{"formula": "gallia", "sg": "C2/m", "case": "β-Ga2O3 structure, b < c < a, β = 104°, uniaxial compression along [001], all other stress components relaxed", "xc": "DFT (r2SCAN)", "remark": "past the first instability in r2SCAN", "lowest phonon frequency (over a small supercell's wavevectors without the translations, negative if imaginary, at 12% compressive strain) [THz]": 1.45, "lowest phonon frequency (over a small supercell's wavevectors without the translations, negative if imaginary, at 14% compressive strain) [THz]": -1.09, "lowest phonon frequency (over a small supercell's wavevectors without the translations, negative if imaginary, at 16% compressive strain) [THz]": -2.31, "lowest phonon frequency (over a small supercell's wavevectors without the translations, negative if imaginary, at 24% compressive strain) [THz]": -6.63}
{"formula": "amorphous In-Ga-Zn-O (In:Ga:Zn = 1:1:4)", "case": "O atom (bonded to 1 Ga and 3 Zn; 3.81 Å from the defect) at interstitial H (charge -1; as H on metal; nearest metals Zn at 1.8 Å, Ga at 1.8 Å, Zn at 2.2 Å, Zn at 2.5 Å and Zn at 2.7 Å)", "xc": "HSE06 on r2SCAN geometries", "remark": "such values missed their lab check; a learned potential made the glass; usually not the lowest form at this charge", "quadrupole coupling C_Q of ¹⁷O [MHz]": -1.97}
{"formula": "Si at the coincidence interface of Ru(0001) with β-Si3N4(0001)", "case": "one solute atom per 1.58 nm², matched at 25:3 surface cells, rotated by 30°, Si3N4 strained by 2.6% and 2.6%", "xc": "DFT (r2SCAN)", "remark": "not checked against measurements; an idealized interface, with no sites tried inside the Si3N4; the fracture surfaces are metastable; includes a transfer of charge that parted faces wouldn't have", "free-surface segregation energy from a substitutional site in bulk Ru (negative if bound) (solute on the Si3N4 fracture surface) [eV]": 0.34}
{"formula": "β-Si3N4(0001) with 6.0 NH2 and 6.0 NH per nm²", "case": "reaction B-N-H* + Ti(NMe2)4 → B-N-Ti(NMe2)3* + HNMe2 (next cycle's ligand exchange; following N-H* + BCl3 → N-BCl2* + HCl and then N-BCl2* + NH3 → N-BCl(NH2)* + HCl and then N-BCl(NH2)* + NH3 → N-B(NH2)2* + HCl; the grafted B is bonded to one NH of the surface), 1.50 nm² cell", "xc": "transition-state theory on rev-vdW-DF2//r2SCAN+rVV10", "remark": "r2SCAN+rVV10 missed its lab check on barriers", "log10 of the rate constant of crossing the barrier in s⁻¹ (from the adsorbed state, 100 °C)": 5.3, "log10 of the rate constant of crossing the barrier in s⁻¹ (from the adsorbed state, 200 °C)": 6.7, "log10 of the rate constant of crossing the barrier in s⁻¹ (from the adsorbed state, 300 °C)": 7.7, "log10 of the rate constant of crossing the barrier in s⁻¹ (from the adsorbed state, 400 °C)": 8.3}
{"formula": "rutile TiO2 with 1 Y for Ti and 1 Cl for O in 16 formula units", "case": "lowest arrangement found, stress-free, space group Cm, the ideal rutile cell's axes a ≤ b", "xc": "DFT (PBEsol)", "remark": "not checked against measurements; the rutile cell can't hold a distortion that may lower it; undoped rutile TiO2 comes out much too soft; includes local shifts around the defects", "mean polar displacement of Ti along a [Å]": 0.085, "mean polar displacement of Ti along b [Å]": 0.085, "mean polar displacement of Ti along c [Å]": 0.013}
{"formula": "bare Pd(111)", "case": "C atom (bonded to H, N and C, and to Pd of the surface; one of 2 alike) of intact adsorbed pyridine, coverage 0.95 per nm²", "xc": "RPBE ΔSCF on r2SCAN+rVV10 geometries", "remark": "its lab check passed, but had no case like this", "core-level C 1s binding energy (from the Fermi level, calibrated to one measured line) [eV]": 284.80}
{"formula": "amorphous In-Zn oxide (In:Zn = 1:5)", "case": "In atom (bonded to 4 O; 3.69 Å from the defect) at an O vacancy holding one H (charge +1; as H on metal; the missing O was bonded to 2 In and 2 Zn; nearest metals Zn at 1.9 Å, In at 2.2 Å, In at 2.4 Å, Zn at 2.7 Å and Zn at 3.6 Å)", "xc": "HSE06 on r2SCAN geometries", "remark": "such values missed their lab check, which had only other elements; a learned potential made the glass", "quadrupole coupling C_Q of ¹¹⁵In [MHz]": -227}
{"formula": "adsorbate-free Mo(110)", "case": "band of the antisymmetric Co-C stretch of CH bonded to two C and Co (one mode per cell) at the reacting site after the step CoCp(CO)2 → Co(C5H5)(CO)* + CO*, 1.1 nm² surface cell", "xc": "DFT (PBEsol)", "remark": "the product may have lower forms", "mean length of the stretching bonds [Å]": 2.064}
{"formula": "amorphous In-Ga-Zn-O (In:Ga:Zn = 2:1:3)", "case": "In atom (with a share of the trapped electrons; neighbours O at 2.05, 2.20, 2.39 and 2.41 Å; nearest metal In at 2.88 Å; 1.31 Å from the defect) at an O vacancy (charge 0; the missing O was bonded to 2 In and 2 Zn; nearest metals In at 1.3 Å, Zn at 2.1 Å, In at 2.4 Å, Zn at 3.1 Å and Zn at 3.1 Å)", "xc": "DFT (r2SCAN)", "remark": "a learned potential made the glass", "gain of s electrons in the atom's sphere (relative to the same atom without the defect)": 0.17}
{"formula": "Si₂Ge≡Ge• centre near the SiO₂/relaxed Si₀.₅Ge₀.₅(001) interface", "case": "1.4 Å into the Si0.5Ge0.5 from interface 1, total charge 0, reaction: Ge-Cl + H2O → Ge-OH + HCl", "xc": "RPBE", "remark": "one path at one site in one model; an end point may not be fully relaxed; not checked against measurements", "energy of the initial state relative to the neutral passivated site alone and H2O in the gas [eV]": 0.81, "energy of the final state relative to the neutral passivated site alone and H2O in the gas [eV]": 1.59}
{"formula": "theta-Al2O3", "sg": "C2/m", "case": "Ga on Al's site next to Mg on Al's site, charge 0, spin 1/2, on the Al site with 4 O at a mean 1.77 Å and the Al site with 6 O at a mean 1.93 Å, about C1 symmetry, nucleus: Ga with 4 O at 1.82 to 1.84 Å, part of the defect, 4.23 Å from the atom with the most spin", "xc": "DD-PBE0 on HSE06 geometries", "remark": "HSE06, which gave the structure, may spread the hole too far; the isotropic part lacks core polarization", "isotropic ⁶⁹Ga hyperfine coupling a [MHz]": -2.12, "axial ⁶⁹Ga hyperfine coupling b (A∥ = a + 2b) [MHz]": 0.22}
{"formula": "Nb interstitial in hydrogenated amorphous silicon carbonitride (a-SiCN:H, 39 at.% H)", "case": "charge state q = 0, arithmetic mean over cells", "xc": "PBEsol on r2SCAN geometries", "remark": "not checked against measurements; the glass is a bond-switching model; a saddle is unconfirmed; a lower path may be missing", "barrier to migrate 10 Å from its lowest site [eV]": 3.98}